Computed values

(0001)-oriented α-Al2O3 with its surface hydroxylated to 15.3 bridging OH per nm², C atom (bonded to 2 H, C and Ga; one of 3 alike) of intact adsorbed GaEt3, surface coverage 0.73 nm⁻² by PBEsol ΔSCF on r2SCAN+rVV10 geometries (remark: not checked against measurements) => core-level C 1s binding-energy shift (relative to C bonded to 2 H, C and Ga in gaseous GaEt3) -1.57 eV